Simulation summary

compound  symmetry  theory  calculated G₀W₀ quasiparticle gap (excitonic effects neglected) [eV]
Al1 Cd1 Cl4  No. 147  G0W0 from r2SCAN, before the exciton  5.08